Computed values

At the PBEsol level, Ge_Sn in hexagonal Ti3Sn (substitution level 1/6) shows a density of states within about 0.4 eV of the Fermi level of 1.169 states/eV per atom.
At the r2SCAN level, Vac_La[0] (site 2 of 2) in La8Si5As (space group I-4) (28-atom supercell) (remark: doubtful: the average over energy may be far from the value at the Fermi level itself, and can even change the other way) shows a density of states within about 0.4 eV of the Fermi level of 0.532 states/eV per atom.
According to r2SCAN, MnIr3 (space group P6_3/mmc) (remark: not the ground state) has a density of states within about 0.4 eV of the Fermi level of 1.027 states/eV per atom, a spin polarisation near the Fermi level of 46.38 %, a shear modulus (Hill average) of 121.8 GPa, a Young's modulus (Hill average) of 314.9 GPa, an elastic constant C11 of 427.6 GPa and an elastic constant C12 of 131.2 GPa.
According to HSEsol, Au_Sn[0] in Au3In4Sn2 (space group P-3m1) (36-atom supercell) has a density of states within about 0.4 eV of the Fermi level of 0.322 states/eV per atom.
According to r2SCAN, a neutral Fe vacancy in Fe2Pt (space group Fd-3m) (24-atom cell) has a density of states within about 0.4 eV of the Fermi level of 0.512 states/eV per atom, a spin polarisation near the Fermi level of -51.73 %, a net spin moment of the cell of 45.69 μB and a largest spin moment on one atom of 2.990 μB.
According to rVV10, Ta3W (space group P4/mmm) has a density of states within about 0.4 eV of the Fermi level of 1.089 states/eV per atom.
According to PBEsol, Ca2Pt2In3Sn (space group Cm) has a density of states within about 0.4 eV of the Fermi level of 0.370 states/eV per atom, a shear modulus (Hill average) of 37.47 GPa, a Young's modulus (Hill average) of 97.00 GPa and a Poisson's ratio (Hill average) of 0.294.
At the PBEsol level, NbWOs6 (space group P-3m1) shows a density of states within about 0.4 eV of the Fermi level of 0.902 states/eV per atom.
According to r2SCAN-L, Ge substituting for Ti in 1T-TiTe2 (space group P-3m1) (11.1% Ge) has a density of states within about 0.4 eV of the Fermi level of 0.452 states/eV per atom.
According to r2SCAN+SOC, Ta_Nb in Hf2NbSb (space group P4/mmm) (25% Ta doping) has a density of states within about 0.4 eV of the Fermi level of 0.625 states/eV per atom.
According to PBEsol, a neutral La vacancy (site 3 of 3) in La5InAl4 (space group P4/mmm) (40-atom cell) has a density of states within about 0.4 eV of the Fermi level of 0.692 states/eV per atom.
According to vdW-DF-cx, N_O (site 3 of 3) in Sr2Ir3O8 (space group C2/m) (substitution level 1/16) has a density of states within about 0.4 eV of the Fermi level of 0.454 states/eV per atom, a net spin moment of the cell of 0.012 μB and a largest spin moment on one atom of 0.004 μB.
According to LDA, Ti4MoRh11 (space group Ama2) (distant dopant pair) has a density of states within about 0.4 eV of the Fermi level of 0.867 states/eV per atom.
According to r2SCAN+SOC, Ge substituting for Si in Sc2SiS (space group Cmcm) (1 in 8) has a density of states within about 0.4 eV of the Fermi level of 0.480 states/eV per atom.
At the r2SCAN level, Sc3NiCu2 (space group Cmmm) shows a density of states within about 0.4 eV of the Fermi level of 0.661 states/eV per atom.
According to r2SCAN+rVV10+SOC, Ga substituting for Sn (next to 4 Hf, 4 Nb and 1 Zr) in HfZrNb2Sn2 (space group I4mm) (1 in 10) has a density of states within about 0.4 eV of the Fermi level of 0.592 states/eV per atom.
At the r2SCAN level, Hf_Zr in ZrV2Ga4 (space group I4/mmm) (substitution level 1/4) shows a density of states within about 0.4 eV of the Fermi level of 0.437 states/eV per atom.
At the LDA level, Cl substituting for B in Cr2B (space group I4/mcm) (25% Cl) shows a density of states within about 0.4 eV of the Fermi level of 0.919 states/eV per atom.
At the WC level, Pt3SeS3Te2 (space group P3m1) shows a density of states within about 0.4 eV of the Fermi level of 0.334 states/eV per atom.
At the HSE06+D3(BJ) level, ordered PtSe1.4Te0.6 (space group P3m1) shows a density of states within about 0.4 eV of the Fermi level of 0.223 states/eV per atom.
At the r2SCAN level, Mg3Y2Cu (space group R-3m) shows a density of states within about 0.4 eV of the Fermi level of 0.814 states/eV per atom.
At the HSE06 level, Rb4Fe2S5 (space group P-1) (remark: not the ground state) shows a density of states within about 0.4 eV of the Fermi level of 0.138 states/eV per atom, a spin polarisation near the Fermi level of 94.78 % and a largest spin moment on one atom of 3.554 μB.
According to PBEsol, Cu_Pt[0] in PtCu2Al (space group C2/m) (36-atom supercell) has a density of states within about 0.4 eV of the Fermi level of 0.316 states/eV per atom.
At the MVS level, Ni substituting for Pt in PtTe2 (space group P-3m1) (1 in 9) shows a density of states within about 0.4 eV of the Fermi level of 0.323 states/eV per atom.